Computed values

When ZnHfO3 [R3c, rhombohedral] (+1.5% uniaxial strain along [1-100], other dimensions held) is calculated with GGA-PBEsol, the calculated band gap is 3.4 eV.